Calculated properties

GGA-PBEsol run on LuYGe2O7 [C2, #5] (remark: doubtful: two programs disagree under PBEsol) finished: directional harmonic mean hole mass ⟨1/mh*⟩⁻¹ = 2.242 m_e
HISS+SOC run on Zr2PtGe [P21/m], (010) surface, 7.8 Å film finished: theoretical bandgap = 0.00 eV
PET-OMat-S (machine-learned potential) run on NiPt8 [I4/mmm, #139] finished: formation energy per atom = -0.03 eV/atom
HSE06 hybrid DFT run on CuMoO4 (copper(II) molybdate) [Cmcm, #63] (remark: doubtful: it includes the strain energy of another functional's geometry) finished: formation energy per atom = -1.49 eV/atom; vs measured: CuMoO4 (P-1): formation enthalpy = -225 kcal/mol (298 K)
HSE06 hybrid DFT run on Mn5V4Nb [P4/mmm, #123], (101) slab, 8.5 Å thick film finished: electronic density of states near the Fermi level (within about 0.2 eV) = 0.412 states/eV per atom
GGA-PBEsol run on NiInSb [F-43m, #216] finished: V/N = 19.7 Å^3/atom
HSE06 hybrid DFT run on Ag3Au4 [Immm, #71], (110) slab, 11.7 Å thick film finished: electronic density of states near the Fermi level (within about 0.2 eV) = 0.246 states/eV per atom
PET-OMat-S (machine-learned potential) run on Ti2Co3NiSiGe3 [P1] finished: formation energy per atom = -0.37 eV/atom
HISS run on Ru3V [P63/mmc, #194] finished: theoretical bandgap = 0.00 eV
HSE12s run on HfAu5 [C2/m], (100) surface, 4.4 Å film finished: theoretical bandgap = 0.00 eV
GGA-PBEsol run on tetragonal barium titanium oxide, substitutional Sc on the Ti site, substituted fraction x = 1/8 finished: energy of substitution = 1.35 eV
r2SCAN meta-GGA run on Sc2Fe3Ir [R-3m], neutral Sc-on-Fe antisite, 24-atom cell finished: electronic density of states near the Fermi level (within about 0.4 eV) = 0.529 states/eV per atom, spin polarization P close to the Fermi level = -15.92 %, total spin moment ms of the cell = 21.87 μB, highest spin magnetic moment among all atomic sites = 2.700 μB